Computed values

Crystal	Space group	System	Theory	Result
Ni₃Pt₃CoFe	Pmm2, No. 25	-	PET-OMat-S (machine-learned potential)	shear modulus (Hill average) 94.51 GPa; Young's modulus (Hill average) 232.4 GPa
WPCl	P6̄m2, No. 187	at 1 GPa	PBE+D3(BJ)	volume 16.7 Å³ per atom
Al₂Ga₃InN₆	P4̄m2, No. 115	under biaxial strain of -1.5% in the (110) plane	PET-OMat-S (machine-learned potential)	energy relative to the unstrained cell 4.330 meV/atom; mean in-plane stress, positive in tension -3.910 GPa
PtCoFeTi	P4mm, No. 99	uniaxially strained by +1% along [110]	DFT (PBE)	lattice constant a 3.152 Å; lattice constant c 5.507 Å; density 10.86 g/cm³; mean distance to the nearest neighbour 2.520 Å; shortest distance from Ti to its first shell of neighbours 2.520 Å; longest distance from Ti to its first shell of neighbours 2.665 Å
NbZrCSi	R3m, No. 160	-	PET-OMat-S (machine-learned potential)	elastic constant C44 21.03 GPa; Poisson's ratio (Hill average) 0.389; longitudinal speed of sound in a polycrystal 5.821 km/s; transverse speed of sound in a polycrystal 2.486 km/s; elastic Debye temperature 336.9 K
K₂Si₄O₉	P1̄, No. 2	uniaxially strained by -2.4% along [100]	DFT (PBEsol)	longest distance from K to its first shell of neighbours 3.084 Å; mean transverse strain 0.176 %
Ni₂CoNdB₄	Pm, No. 6	-	DFT (PBE)	volume 10.6 Å³ per atom
Cu₇Ag₂NiPd₂	Pmm2, No. 25	-	DFT-LDA	volume 12.3 Å³ per atom